NiCl2(10-14), reaction Ni* + 2 Cl* + 2 SMe2(g) → Ni vacancy + NiCl2(SMe2)2(g) at a top Ni atom (originally bonded to 5 Cl), 1.44 nm² cell by RPBE//r²SCAN+rVV10 (remark: not checked against measurements; another spin state is close in energy) → overall reaction energy per atom removed 0.12 eV
amorphous In-Ga-Zn oxide (In:Ga:Zn = 1:2:1), H atom (neighbours Ga at 1.74 Å (which has 3 O), In at 1.90 Å (5 O); nearest O at 2.46 and 2.52 Å) at an O vacancy holding one H (charge +1; as H on metal; the missing O was bonded to 1 In and 2 Ga; nearest metals Ga at 1.9 Å, In at 2.0 Å, Ga at 2.9 Å, In at 3.1 Å and Zn at 3.3 Å) by r2SCAN (remark: such values missed their lab check, which had only other elements; a learned potential made the glass; includes a lasting rearrangement of the glass) → ²H quadrupole coupling C_Q (eQV_zz/h) 0.074 MHz, quadrupolar asymmetry 0.03
CuAu-type In0.5Ga0.5As, migration of the O interstitial, an ordered alloy, path: the lowest for long-range travel within one plane, charge 0 by r2SCAN (remark: a rival form or path lies close; it may have changed its form; not checked against measurements) → Em at +2% biaxial (001) in-plane strain 1.429 eV
gaseous Mo(OEt)4 by PBE0-D3(BJ) → magnitude of the dipole moment 1.83 D, energy of the highest-lying occupied molecular orbital -5.10 eV, computed frontier orbital energy gap 4.07 eV, vibrational zero-point energy 737.0 kJ/mol, S⦵(298 K) 605 J/(mol K), harmonic IR peak position of the most intense band 1089 cm⁻¹
zincblende GaN with 50% Er cation substitution, zero pressure, one Ga24Er24N48 SQS by LDA (remark: not checked against measurements) → unit-cell parameter a 4.789 Å
isolated system of one neutral bromine atom and one neutral rubidium atom, pair energy minus the sum of the isolated-atom energies, lowest state found by scalar-relativistic MP2 (remark: not checked against measurements) → pair interaction energy at an interatomic distance of 0.6 Å 1138.6 eV, pair interaction energy at an interatomic distance of 0.7 Å 650.5 eV, pair interaction energy at an interatomic distance of 0.8 Å 401.8 eV, pair interaction energy at an interatomic distance of 0.9 Å 262.7 eV, pair interaction energy at an interatomic distance of 1 Å 177.2 eV, pair interaction energy at an interatomic distance of 1.1 Å 120.7 eV
methylated a-SiO2 representing SiOCH, with surface densities of 2.8 nm⁻² for Si-CH3 and 1.4 nm⁻² for OH, reaction [C4H12NSi]* + Ru(acac)2(CO)2 → [C4H12NSi]Ru(acac)2(CO)* + CO (Ru(acac)2(CO)2 = bis(acetylacetonato)dicarbonylruthenium) at a full inhibitor layer of bis(dimethylamino)dimethylsilane (bound by SiMe2(NMe2)2 + H* → SiC4H12N* + C2H7N; 0.7 per nm²), 10 Pa gas pressure, 1.45 nm² cell by transition-state theory on ωB97M-V//r²SCAN+rVV10 (remark: not checked against measurements; one patch of a glass that a learned potential made; the slab may have a lower form; with estimated vibrations) → log10 of the site-normalized net reaction rate in s⁻¹ at 150 °C, with competing channels neglected -16.0, log10 of the site-normalized net reaction rate in s⁻¹ at 250 °C, with competing channels neglected -13.6, log10 of the site-normalized net reaction rate in s⁻¹ at 350 °C, with competing channels neglected -11.9
diamond cubic Si, Pt on a lattice site (Pt_Si), charge -1, spin 1/2, about C1 symmetry, nucleus: Si with 4 Si at 2.34 to 2.36 Å, 3.86 Å from the atom with the most spin by r²SCAN on HSE06 geometries (remark: not the lowest state that a search found; the ground state is unsure; the isotropic part lacks core polarization) → isotropic hyperfine constant a(²⁹Si) -35.3 MHz, ²⁹Si anisotropic hyperfine parameter b (with A∥ = a + 2b) -3.66 MHz
WAlB MAB phase, after r2SCAN structural relaxation, unit cell with c < a < b by r2SCAN → ballistic-limit conductance per cross-sectional area, current crossing the (111) plane 0.377 ×10¹⁵ S/m²
wurtzite AlN with Zn on 8.33% of the cation sites and Si on 8.33% of the cation sites, (0001) film at 0% biaxial strain, one quasi-random Al40Zn4Si4N48 cell by r²SCAN+rVV10 → average Bader charge per Al atom 2.50 e, average Bader charge per Zn atom 1.10 e, average Bader charge per Si atom 3.14 e, average Bader charge per N atom -2.44 e
bare non-crystalline InGaZnO4, N atom (bonded to 2 H and N, and to Zn of the surface; donating an H bond to O; one of 2 alike) of intact adsorbed N2H4, areal coverage of 0.86 per square nanometer by r²SCAN ΔSCF on r²SCAN+rVV10 geometries (remark: its lab check passed, but had no case like this; one small patch, and a learned potential made the glass) → binding energy Eb of the nitrogen 1s level with respect to the vacuum level of the surface without adsorbates (calibrated to one measured line) 407.56 eV
Ti(CH3C(CH2)CH3)CpCl2 adsorbed on Al-terminated Al3Ti(110) by rev-vdW-DF2 (remark: some starts fell apart, so it may be short-lived) → max. Ti-Cl bond length (adsorbate) 2.48 Å